Computed values

Calculations on CeSr2LiSe4 (P2/m, No. 10) with r2SCAN+rVV10 shifted to the HSE06 gap yield a refractive index at 589 nm (at 47° from a) of 2.23, a refractive index at 589 nm (along b) of 2.26 and a refractive index at 589 nm (at 28° from c) of 2.31.